Calculated properties

HSE06 predicts that interstitial-type O defect near the boundary of non-crystalline Al₂O₃ on non-crystalline SiO₂ (5.6 Å past interface 1 into the amorphous SiO₂, for q = +1 bound to 1 O + 1 Si, for q = -2 bound to 2 Si) (remark: one site in one model; shallow levels aren't counted) has a most stable defect charge state with the Fermi energy at the amorphous Al₂O₃ valence-band edge of 1 e and a charge state of lowest formation energy at the conduction band minimum of amorphous Al₂O₃ of -2 e.